First-principles data

polar orthorhombic Hf$_{0.25}$Zr$_{0.75}$O$_{2}$ with Ti substituting for 6.25% of the cations (0 GPa, Zr$_{23}$Hf$_{7}$Ti$_{2}$O$_{64}$ quasirandom supercell, single configuration) was studied in PBEsol (remark: not checked against measurements), where its B$_{H}$ equals 191 GPa and its shear modulus G (VRH) equals 101 GPa.
polar orthorhombic (Pca21) HfO2 with Ba on 3.12% of the cation sites and Mo on 3.12% of the cation sites (stress-free, one quasi-random Hf30BaMoO64 cell) was studied in PBEsol (remark: not checked against measurements; uncertain, as one strain is very soft), where its B$_{H}$ equals 192 GPa and its shear modulus G (VRH) equals 100 GPa.